MgNiRh₂ [I4̄m2] | r2SCAN meta-GGA | nearest neighbours (Mg–Rh): 2.65 Å | nearest neighbours (Ni–Rh): 2.65 Å
TlHgMn₂Cl₈ [P1̄] | r²SCAN+U+rVV10 shifted to the HSE06 gap | refractive index at 589 nm (at 23° from c): 1.91 | refractive index at 589 nm (at 43° from a): 1.95 | refractive index at 589 nm (at 48° from a): 2.04
GdBiO₄ [P2₁/c] | r2SCAN meta-GGA | largest spin moment within a sphere: 6.85 μB | best other order less best altermagnet: -0.1 meV per magnetic atom
MoCoIr₂ [Amm2] | r2SCAN meta-GGA | sizes of spin moments (with spin-orbit coupling, Co): 1.65 μB
Zr₂Sb [P6̄2m] | r2SCAN meta-GGA | states at the Fermi level: 1.01 per eV per atom
N₂H₃I₃ [P2₁/m] | r²SCAN+rVV10 | electrons per atom (filled shells, N 2p): 3.9 | band centre from the valence band top (filled shells, N 2p): -5.40 eV | electrons per atom (filled shells, H 1s): 0.4 | band centre from the valence band top (filled shells, H 1s): -7.97 eV | electrons per atom (filled shells, I 5p): 4.7 | band centre from the valence band top (filled shells, I 5p): -2.37 eV
CaAsP [Pm] | r2SCAN meta-GGA | elastic constant (C44): 43.8 GPa | elastic constant (C55): 27.7 GPa | elastic constant (C66): 43.6 GPa | elastic constant (C15): -8.0 GPa | elastic constant (C25): 4.4 GPa | elastic constant (C35): -4.6 GPa
MgCoSn3 [C2/m], 119Sn Mössbauer spectrum | r2SCAN meta-GGA | mean isomer shift against CaSnO3 or SnO2: 2.22 mm/s
AuSb₂As [R3̄m] | r2SCAN meta-GGA | resistivity times mean free path along worst axis: 8.61 ×10⁻¹⁶ Ω m²
KNa7Pb2O7 [P21/c] | r2SCAN meta-GGA | electrons per atom (filled shells, O 2p): 5.2 | band centre from the valence band top (filled shells, O 2p): -1.77 eV
LaCuAu4Al2 [R-3m] | r2SCAN meta-GGA | reflectance (450 nm): 52 % | reflectance (550 nm): 69 % | reflectance (633 nm): 70 % | reflectance (650 nm): 69 %
BaAg₂HfF₈ [P2/m] | HSE06 hybrid DFT | calculated band gap: 4.34 eV
NiPt [P2] | r2SCAN meta-GGA | nearest neighbours (Ni–Ni): 2.49 Å | nearest neighbours (Ni–Pt): 2.58 Å | nearest neighbours (Pt–Pt): 2.60 Å
LaSnGe [Cmcm] | r2SCAN meta-GGA | states at the Fermi level: 0.62 per eV per atom
Ti₂RuGa₂ [P4/mbm] | r2SCAN meta-GGA | electrons per atom (filled shells, Ga 4p): 2.4 | band centre from the Fermi level (filled shells, Ga 4p): -3.19 eV
BaPt₂Bi₂ [I4/mmm] | r²SCAN+rVV10 | mean Bader charge (Ba): 1.30 e | mean Bader charge (Pt): -0.95 e | mean Bader charge (Bi): 0.30 e